Simulation summary

[r2SCAN+rVV10] rock-salt LaBi(100) on top of cubic BaSnO3(100) (remark: this method failed a lab check: work of separation): ideal work of separation = 1.28 J/m²